Compound & Case & Functional & Remark & Result \\
\hline
defect complex of an oxygen vacancy and an added chlorine atom near the a-SiO2/a-InGaZnO4 heterointerface (model 2) & in the amorphous SiO2, 5.7 Å away from interface 1 & r²SCAN & one site in one model; not checked against measurements & detachment energy of chlorine as a free atom, with the charge state staying at +1 4.27 eV; detachment energy of chlorine as a free atom, with the charge state staying at 0 1.12 eV; binding energy of Cl relative to a free Cl atom (positive if bound), Fermi level at the VBM of amorphous InGaZnO4 2.37 eV; energy released on binding a free Cl atom, with the Fermi level at mid-gap of amorphous InGaZnO4 3.13 eV; E_b(Cl) at E_F = E_C of a-InGaZnO4 (vs. free Cl atom, E_b > 0 means bound) 2.43 eV \\
defect complex of an oxygen vacancy and an added chlorine atom near the a-HfO2/a-In3GaZn2O8 heterointerface & in the amorphous In3GaZn2O8, 0.5 Å away from interface 1 & HSE06 & one site in one model; a lower structure may be missing; not checked against measurements & binding energy of Cl relative to a free Cl atom (positive if bound), Fermi level at the VBM of amorphous In3GaZn2O8 1.31 eV; energy released on binding a free Cl atom, with the Fermi level at mid-gap of amorphous In3GaZn2O8 2.44 eV \\
an O vacancy with added Cl near the interface of amorphous Al2O3 on amorphous InGaZnO4 & 6.4 Å into the amorphous InGaZnO4 from interface 1 & HISS & one site in one model; the defect moves or rebonds away from this site; a lower structure may be missing; includes a wider rearrangement of the stack; not checked against measurements & detachment energy of chlorine as a free atom, with the charge state staying at +2 0.74 eV; binding energy of Cl relative to a free Cl atom (positive if bound), Fermi level at the VBM of amorphous InGaZnO4 2.24 eV; energy released on binding a free Cl atom, with the Fermi level at mid-gap of amorphous InGaZnO4 1.17 eV \\
As dangling bond (backed by one As, one Ga and one In) with added Cl near the interface of Al2O3 on As-terminated In0.5Ga0.5As(001) & 0.9 Å deep in In0.5Ga0.5As, interface 1, top As-terminated In0.5Ga0.5As(001)/Al2O3 interface & HSE06 & one site in one model; the carrier is trapped on other atoms nearby; the site was built around H, so may be tight; a lower structure may be missing; a nearby site is lower; a lower state of another sort isn't counted; not checked against measurements & detachment energy of chlorine as a free atom, with the charge state staying at 0 2.65 eV \\
an O vacancy with added Cl near the interface of amorphous Al2O3 on bixbyite In2O3(001) & 0.1 Å into the amorphous Al2O3 from interface 1 & HISS & one site in one model; a nearby site is lower; a lower state of another sort isn't counted; a lower structure may be missing; not checked against measurements & E_b(Cl) (isolated-atom reference, E_F = E_V of bixbyite In2O3, positive if bound) -0.80 eV; energy gain on capture of a neutral Cl atom from vacuum (Fermi level at the gap centre of In2O3 in the bixbyite structure, positive if exothermic) 0.97 eV \\